monoclinic TaNbSe2S2 (space group Pm) ((2,2) superlattice) was studied in rev-vdW-DF2 (remark: doubtful: it includes the strain energy of another functional's geometry), where its formation energy equals -1.04 eV/atom.
LaCN2Cl (space group P21/m) was studied in r2SCAN, where its formation energy equals -1.52 eV/atom.